DFT results

Formula & Symmetry & System & Functional & Remark & Result \\
\hline
hexagonal LaH₃O₃ & P6₃/m & neutral interstitial lithium atom, 28-atom supercell, referenced to the pure elements & WC & doubtful: it includes the strain energy of another functional's geometry & defect formation enthalpy ΔH_f 0.4 eV \\
Ba2Mg4AgAuSi2 & Amm2 & - & HSE06 & - & average DOS within approximately ±0.4 eV of the Fermi level 0.355 states/eV per atom \\
Zr3Fe2Cu & P4/mmm & - & EAM (force field) & - & elastic tensor component C44 82.46 GPa; Poisson's ratio (Voigt–Reuss–Hill average) 0.330; speed of sound (longitudinal, polycrystalline) 5.042 km s⁻¹; v_t (polycrystal) 2.539 km s⁻¹; Debye temperature from elastic constants 337.6 K \\
W₄MnCr₇Ge₂Si₂ & Fmm2 & - & MACE-MPA-0 (machine-learned potential) & - & average volume per atom 13 Å³/atom \\
PdCu2In & P4/mmm & neutral Pd-on-In antisite, 32-atom cell & TM & - & average DOS within approximately ±0.4 eV of the Fermi level 0.342 states/eV per atom \\
Ta₃NbW₄ & Pmmm & - & vdW-DF-cx & - & average DOS within approximately ±0.4 eV of the Fermi level 0.740 states/eV per atom \\
NiRe2O8 & P-3m1 & sheet, 2 layers & PBEsol+DMFT & - & largest persistent d-electron local moment in the paramagnet 1.815 μB; largest instantaneous d-shell magnetic moment 1.878 μB \\
NbW3SSe7 & Pm & neutral Se-on-W antisite (site 2 of 3), 24-atom cell, from the pure elements & SevenNet-l3i5 (machine-learned potential) & doubtful: it includes the strain energy of another functional's geometry & defect formation enthalpy ΔH_f 4.1 eV \\
Ga₃AlN₂P₂ & R3m & - & HSE06 & - & computed VBM–CBM gap 0.0 eV \\
Sc₄RhPd₂In & R-3m & substitutional gold impurity at the palladium site, 1-in-8 replacement & r²SCAN+SOC & - & average DOS within approximately ±0.4 eV of the Fermi level 0.590 states/eV per atom \\
Ag₂HgSiOTeSe₂ & Cm & - & SevenNet-0 (machine-learned potential) & - & G_Hill 8.80 GPa; isotropic Young's modulus in the Voigt–Reuss–Hill (VRH) scheme 23.84 GPa; largest normal-mode wavenumber at the simulation cell's Brillouin-zone center 872.5 cm-1; energy of mixing ΔE_mix (reference states: Ag₂HgSiOTe₃ and Ag₂HgSiOSe₃, both in space group Cm) 7.703 meV per atom; Poisson's ratio (Voigt–Reuss–Hill average) 0.354; speed of sound (longitudinal, polycrystalline) 2.547 km s⁻¹ \\
Rh3Ni2CuAl6 & C2/m & - & MACE-MPA-0 (machine-learned potential) & - & average volume per atom 13 Å³/atom \\
Pb₅Sn₃SeTe₇ & R3m & - & PET-MAD-S 1.6 (machine-learned potential) & - & ΔE_f -0.4 eV atom⁻¹ \\
monoclinic TaTe₂ & C2/m & substitutional selenium impurity at the tellurium site (site 3 of 3), 1-in-18 replacement & r²SCAN-L & doubtful: it includes the strain energy of another functional's geometry & energy of substitution -0.7 eV \\
InAlPAs & I212121 & neutral F interstitial, 32-atom cell, from the pure elements & PBEsol & - & defect formation enthalpy ΔH_f -2.1 eV \\
BaAgBi & P-6m2 & As substituting for Bi, 25% As & LAK & - & average DOS within approximately ±0.4 eV of the Fermi level 0.114 states/eV per atom \\
HfCl₂Br₂ & P2/c & substitutional vanadium impurity at the hafnium site, 1-in-6 replacement & r²SCAN+D3(BJ) & - & energy of substitution 3.5 eV \\
SnSeTe (100) surface & C2/m & 17.5 Å thick film & HSE06 & doubtful: it includes the strain energy of another functional's geometry & γ_surf -0.1 J/m^2 \\
VWRu & - & slab cut parallel to the (100) plane, approx. thickness 8 Å, Ni instead of the outermost Ru & PBEsol & - & mean nearest-neighbour distance 2.453 angstrom; thickness excluding van der Waals radii 5.874 angstrom; nearest-neighbour distance from a substitution site to the rest of the slab 2.378 angstrom \\
KIrF6 & - & (11-20) film, about 8 Å thick (on the ordered crystal's own axes), with Br for the outermost F & HISS & doubtful: the cells may be in different spin or electronic states, so their differences needn't come from the stated change & ionization energy 6.9 eV \\
Sr6SeTe5 & C2/m & Bi substituting for Te (site 1 of 3), 1 in 15 & mTASK & - & total spin magnetic moment of the cell 0.986 μB; maximum site-projected spin moment 0.374 μB \\
Sr₂GeO₄ & P2₁/c & substitutional bismuth impurity at the strontium site (8-fold site), 1-in-8 replacement & HSE06 & - & computed largest energy gap near the Fermi level 2.804 eV; computed highest occupied to lowest unoccupied eigenvalue gap 1.631 eV; total spin magnetic moment of the cell 1 μB \\
Pd₃Sb₂S₂ & I2₁3 & neutral sulfur vacancy defect, supercell of 28 atoms & r²SCAN+SOC & doubtful: the cells may differ in a second way, such as a distortion that only some of them made, so their differences needn't come from the stated change & average DOS within approximately ±0.4 eV of the Fermi level 0.325 states/eV per atom \\
CuAl₅ (101) surface & P4/mmm & 5.4 Å thick film & vdW-DF3-opt2 & doubtful: it includes the strain energy of another functional's geometry & γ_surf 1.2 J/m^2 \\
V₁₅Pt & Pm-3m & neutral platinum antisite on the vanadium site (site 1 of 4), supercell of 32 atoms & r2SCAN & - & mean radial shift ⟨Δr⟩ of the defect's first neighbours (negative if inward) 0.052 angstrom; maximum displacement of a host atom from its unrelaxed position 0.052 angstrom \\
Cr₃Ni₅ & Cmmm & neutral chromium vacancy defect (next to 4 Cr and 8 Ni), supercell of 32 atoms & r2SCAN & doubtful & average DOS within approximately ±0.4 eV of the Fermi level 1.087 states/eV per atom; spin polarization near E_F 36.50 %; total spin magnetic moment of the cell 22.68 μB; maximum site-projected spin moment 2.888 μB \\
ZrPdIn2 & - & (001) film, about 10 Å thick (on the ordered crystal's own axes) & PBEsol & - & average DOS within approximately ±0.2 eV of the Fermi level 0.650 states/eV per atom \\
Ti2IrSi2 & C2/m & - & MGGAC & - & computed VBM–CBM gap 0.0 eV \\
wurtzite ZnO & P6₃mc & substitutional tellurium impurity at the zinc site, 1-in-18 replacement & evGW0@r²SCAN & - & computed highest occupied to lowest unoccupied eigenvalue gap 1.512 eV \\
H4FeO2Br2 & C2/m & - & r2SCAN & - & lattice constant a 7.652 angstrom; unit-cell parameter b 8.921 angstrom; lattice parameter c 3.795 angstrom \\
Zr₄Ru₅Ga & P4/mmm & - & r2SCAN & - & average DOS within approximately ±0.4 eV of the Fermi level 0.270 states/eV per atom \\
Mg₂Zn₃S₄Se (010) surface & Cm & 7.8 Å thick film & PBEsol & - & γ_surf 0.5 J/m^2 \\